AlSc₂N₃, (100) slab, about 11 Å thick ({211} on the underlying cubic axes), with In for the outermost Sc by EV93 → density of states within about 0.2 eV of the Fermi level 0.450 states/eV per atom
TiWHf₂C₄(112̄0) surface (space group R3m), 7.9 Å film by DFT-r2SCAN → surface energy 3.38 J/m²
Sr₂ZnAsBi (space group P2₁/m), neutral antisite zinc on the bismuth sublattice, 30-atom cell, from the pure elements by optB88-vdW (remark: doubtful: it includes the strain energy of another functional's geometry) → defect formation energy 2.32 eV
Al₂GaP₃(101̄0) surface (space group P31m), 5.8 Å film by DFT-PBEsol → ionization potential 5.75 eV
PtRh₂Ru (space group P4mm) by DFT-PBEsol → volume 13.9 Å³ per atom
CdAl4Sb4S (space group Cm), Bi substituting for Sb (site 2 of 4), 1 in 12 by DFT-HSE06 → lattice constant a 7.526 Å, lattice constant b 4.345 Å, lattice constant c 17.78 Å, mean distance from the doped site to its 4 nearest neighbours 2.717 Å, change in volume per atom 0.576 %
Tl2MnSiSe4 (space group I-42m) by DFT-PBEsol (remark: not the ground state) → shear modulus (Hill average) 13.41 GPa, Young's modulus (Hill average) 35.31 GPa, elastic constant C11 47.38 GPa, elastic constant C12 21.11 GPa, elastic constant C13 20.10 GPa, elastic constant C33 76.94 GPa
Cd₃Mg₂S₂Se₃(010) surface (space group Cm), 4.2 Å film by DFT-r2SCAN → surface energy 0.40 J/m²
Y3Au2Ag3 (space group P31m), neutral Y vacancy, 24-atom cell by DFT-r2SCAN → density of states within about 0.4 eV of the Fermi level 0.603 states/eV per atom
Mg2SiO4 (space group Cmc21), B substituting for Si, 1 in 6 by DFT-r2SCAN → theoretical widest gap near the Fermi level 4.080 eV, theoretical gap between filled and empty levels 1.306 eV [measured: undoped Mg2SiO4 (forsterite, Pnma): band gap = 8.8 eV]
InFe₂Nb(110) surface (space group Fm3̄m), 8.6 Å film by MS-PBEl → density of states within about 0.2 eV of the Fermi level 0.929 states/eV per atom, spin polarisation near the Fermi level -24.63 %, largest spin moment on one atom 2.317 μB
Zr₂Si (space group I4/mcm), sodium dopant on a silicon site, 1 in 8 by DFT-r2SCAN → lattice constant a 6.643 Å, lattice constant c 5.387 Å, mean distance from the doped site to its 10 nearest neighbours 2.900 Å, change in volume per atom 2.098 %
MnMgRb₂F₆ (space group Fm3̄m), calcium dopant on a magnesium site, 1 in 4 by vdW-DF → theoretical widest gap near the Fermi level 2.531 eV, theoretical gap between filled and empty levels 2.531 eV
AgRbO₂ (space group Pmmm), fluorine dopant on an oxygen site, 1 in 16 by r2SCAN+D4 → net spin moment of the cell 1 μB, largest spin moment on one atom 0.193 μB
In3GaAs4 (space group P3m1), (11-20) surface, 6.3 Å film by r2SCAN+D4 → electron affinity 4.21 eV
Cd5Se2Te3 (space group Cm), P substituting for Se, 1 in 6 by DFT-r2SCAN → substitution energy 2.10 eV
Mo2SSe2Te (space group R3m), neutral Mo-on-Te antisite, 24-atom cell, from the pure elements by DFT-r2SCAN (remark: doubtful: it includes the strain energy of another functional's geometry) → defect formation energy 3.66 eV
CrAgBaTe₃(010) surface (space group P2₁/m), 8.5 Å film by DFT-HSE06 (remark: doubtful: the k-mesh, or the interpolation on it, may be too coarse) → work function 4.26 eV
Ga₆ZnMg₅ (space group Immm) by HISS → theoretical band gap 0.00 eV
InVSbF₆ (space group P3) by vdW-DF → largest spin moment on one atom 2.677 μB
Au₃FrSe₂ (space group P3̄m1) by DFT-HSE06 (remark: doubtful: it relaxed to a cell whose proportions differ from the given one's by over 8%) → theoretical widest gap near the Fermi level 3.020 eV, theoretical gap between filled and empty levels 3.020 eV
CoAg2Cu2 (space group I4/mmm), (001) surface, 9.0 Å film by GAM → net moment 0.38 μB per atom
A15 Mo₃Ge (space group Pm3̄n), tantalum dopant on a germanium site, 1 in 8 by DFT-r2SCAN → density of states within about 0.4 eV of the Fermi level 0.524 states/eV per atom
Rb₂Cs₂OAt₂(100) surface (space group I4/mmm), 14.2 Å film by r2SCAN+D4 → electron affinity 1.54 eV